Simulation summary

compound & symmetry & case & functional & remark & result \\
\hline
Sb4Se5S & - & sheet & DFT-LDA & - & hole conductivity effective mass (directional harmonic mean) 0.591 m_0 \\
LuGaO$_3$ & R-3c & - & HSE06 hybrid DFT & - & hole conductivity effective mass (directional harmonic mean) 1.121 m_0 \\
α-MgCl2 & R-3m & sheet, 1 layer & PBEsol+D3 & - & hole conductivity effective mass (directional harmonic mean) 0.901 m_0 \\
KRbSn$_2$S$_3$ & R-3m & - & SCAN & doubtful & hole conductivity effective mass (directional harmonic mean) 0.329 m_0 \\
Mg2Cd2SeTe3 & Pm & - & vdW-DF3-opt2 & - & hole conductivity effective mass (directional harmonic mean) 0.350 m_0 \\
NbPo$_2$H & R3m & - & DFT (PBEsol) & - & hole conductivity effective mass (directional harmonic mean) 0.331 m_0 \\
Cu$_2$In$_5$GaP$_4$S$_4$ & I-42m & - & r2SCAN meta-GGA & - & hole conductivity effective mass (directional harmonic mean) 0.272 m_0; excess enthalpy over a mechanical mixture of P-4m2 CuIn$_3$P$_2$S$_2$ and P-4m2 CuGa$_3$P$_2$S$_2$ 1.478 meV/atom \\
Ba$_2$SrIn$_2$AsP$_3$ & Cm & - & r2SCAN meta-GGA & - & hole conductivity effective mass (directional harmonic mean) 0.637 m_0; excess enthalpy over a mechanical mixture of C2/m Ba$_2$SrIn$_2$As$_4$ and C2/m Ba$_2$SrIn$_2$P$_4$ 5.598 meV/atom \\
Te$_2$Se & P6$_3$mc & ultrathin sheet, 1 layer & rVV10 & - & hole conductivity effective mass (directional harmonic mean) 0.793 m_0 \\
Ag2InSbSe4 & Aem2 & - & HSE06 hybrid DFT & - & hole conductivity effective mass (directional harmonic mean) 1.402 m_0 \\
BaCaAuO2Cl & P2/m & - & AM05 & - & hole conductivity effective mass (directional harmonic mean) 2.821 m_0; excess enthalpy over a mechanical mixture of R-3m Ba$_2$AuO$_2$Cl and R-3m Ca$_2$AuO$_2$Cl 31.25 meV/atom \\
Ga$_2$TeSe & C2/m & - & r²SCAN+rVV10 & - & hole conductivity effective mass (directional harmonic mean) 0.300 m_0 \\
ZrHf$_2$Se$_6$ & P-31m & - & rev-vdW-DF2 & doubtful: the gap is so narrow that the bands may be inverted & hole conductivity effective mass (directional harmonic mean) 0.278 m_0 \\
BiSbSeTe$_2$ & R3m & ultrathin sheet, 2 layers & rSCAN & - & hole conductivity effective mass (directional harmonic mean) 0.704 m_0 \\
LiZnCl$_3$ & Cmc2$_1$ & ultrathin sheet, 3 layers & vdW-DF3-opt2 & - & hole conductivity effective mass (directional harmonic mean) 4.378 m_0 \\
HfSnS4 & Imma & - & DFT (PBEsol) & - & hole conductivity effective mass (directional harmonic mean) 0.323 m_0 \\